Simulation summary

Within HSE06, the Hf-N pair (Hf_Al–N_i) in wurtzite aluminum nitride (charge +1, spin 1/2, about C1 symmetry, nucleus: Al with 4 N at 1.85 to 1.87 Å, 2.75 Å from the atom with the most spin) is found to have an aluminum-27 nuclear quadrupole coupling eQV_zz/h of 8.30 MHz, a η_EFG of 0.51, a net spin within the atom's Voronoi cell of 0.026 electrons, an atomic s spin population ρ_s (PAW sphere) of 0.007 electrons, a local p-channel spin population (PAW-sphere projection) of 0.015 electrons and a d-orbital spin population in the atom's PAW sphere of 0.007 electrons.

Within HISS, the Cu-vacancy pair (Cu_Zn–V_Zn) in wurtzite zinc oxide (net spin 3 μB at charge 0 and 2 μB at charge -1) (remark: such values missed their lab check) is found to have a vertical photoluminescence energy for electron capture at charge 0 of 1.11 eV, a vertical optical ionization energy, electron to the conduction band, initial charge state -1 of 3.11 eV, a vertical emission energy for radiative hole capture at charge state -1 of 0.35 eV and an E_abs for hole photoemission to the valence band from q = 0 (vertical) of 2.35 eV.

the oxidation of the Ge–Sn bond in the GeSn cluster model GeF3-SnH3 by HO2⁻ in water (3 further explicit waters, etchant at 1 mol/L, a second alternative to the lowest path found, multistep oxidation) was studied in r²SCAN-D4/SMD//B3LYP-D4 (remark: this method missed its lab check; rough, as a constrained structure stands in for a saddle), where its ΔG‡(25 °C, largest rise from reactants or any earlier minimum) equals 57.9 kJ mol⁻¹.

A K-for-Ta substitution in tantalum disilicide (P6_222, #180) (rich limits set by the pure elements or spontaneous vacancies, ignoring other compounds) was studied in optB86b-vdW on r²SCAN geometries (remark: not checked against measurements), where its K impurity formation energy in the Ta-rich limit, referenced to bulk K equals 6.26 eV and its K impurity formation energy in the Si-rich limit, referenced to bulk K equals 4.90 eV.

Within PBE0-D3(BJ) on r²SCAN+rVV10 geometries, one N2 molecule in InGaZnO4 in non-crystalline form (at one cell's bottleneck, centred 1.98 Å from the nearest atom of the undisturbed glass, closest contact N to O 1.60 Å) (remark: not checked against measurements; a learned potential made the glass; bonds of the glass change; the gas reacts beyond the saddle; the gas is partly an ion, which semilocal DFT favours; a lower path may be missing) is found to have an overall permeation barrier along the optimal minimum-energy path (MEP) through the glass, referenced to the isolated gas species of 4.12 eV and a migration barrier from the lowest-energy site to the highest saddle point on the most favorable path through the glass of 2.86 eV.

aqueous HF2⁻ cleaving the Si-Si bond of SiH2(NH2)-SiH3 (silicon-rich nitride, cluster model) (3 further explicit waters, etchant at 1 mol/L, associative path) was studied in ωB97M-V/SMD//B3LYP-D4 (remark: this method missed its lab check), where its ΔG‡(25 °C, largest rise from reactants or any earlier minimum) equals 40.0 kJ mol⁻¹, its log10 of the per-bond transition state theory rate in s⁻¹ at 25 °C in 1 M etchant equals 5.8 and its log10 of the dilute-limit bimolecular TST rate constant per bond in M⁻¹ s⁻¹ at 25 °C equals 5.8.

The bound P–vacancy pair, with the vacancy on the Ir site, in iridium monosilicide (Pnma, #62) (P next to 5 Ir, one Si atom moved from its own site to a site of Ir, including the vacancy's formation, P taken from PH3 with release of H2, removed Ir referred to the pure element) was studied in PBEsol on rescaled r²SCAN geometries (remark: not checked against measurements), where its solution energy without ZPE correction equals 1.90 eV and its ZPE-corrected solution energy (ZPE from r2SCAN) equals 1.73 eV.

Within transition-state theory on RPBE with PBEsol's prefactor, a single Ag adatom on V(110) (remark: the same calculation in r2SCAN+rVV10 missed its lab check on barriers; the slab's magnetism may be an artefact) is found to have an adatom hop rate per path along the easy diffusion direction at 25 °C of 2.4e+09 s⁻¹, an adatom hop rate per path along the easy diffusion direction at 100 °C of 8.3e+09 s⁻¹ and an adatom hop rate per path along the easy diffusion direction at 250 °C of 3.5e+10 s⁻¹.

Within r²SCAN+rVV10, a single silicon atom on the (110) face of niobium is found to have a distance to the closest Nb atom at the energetically most favorable site of 2.47 Å, a vertical adatom height in the most favourable adsorption site, referenced to the clean surface's outermost atom of 1.60 Å, a Bader partial charge at the energetically preferred site of -0.78 e and an absolute Hirshfeld spin moment of the adatom at its most stable site of 0.00 μ_B.

CH3CH2I* decomposition to C2H5* and I* on the (111) face of rhodium carrying 1.9 acetylacetonate groups per square nanometer (1.57 nm² cell, acac: acetylacetonate) was studied in harmonic transition-state theory on optB88-vdW//rev-vdW-DF2 (remark: the same calculation in rev-vdW-DF2 missed its lab check on clean surfaces' barriers; any barrier to entering the layer is left out), where its log10(s_r) at 300 °C, with s_r the reactive sticking coefficient without blocking by the layer equals 0.0.

the gas-phase protolysis Ru(acac)3 + HCl → Ru(acac)2Cl + Hacac (Hacac: acetylacetone (enol), acac: acetylacetonate) was studied in PW6B95-D3(BJ)//ωB97X-D3(BJ) (remark: the same calculation in ωB97M-V missed its lab check on transition metals' reaction enthalpies), where its enthalpy change of the reaction at 298 K equals 69.0 kJ mol⁻¹.

Within RPBE on rescaled r²SCAN geometries, an added nitrogen atom in amorphous Ru80P20 (mean over cells, without zero-point energy) (remark: not checked against measurements; for H in metallic glasses such barriers are mostly above the measured ones; a learned potential made the glass) is found to have an activation energy for permeation per atom relative to N2 gas of 2.01 eV and a diffusion activation energy of 1.19 eV.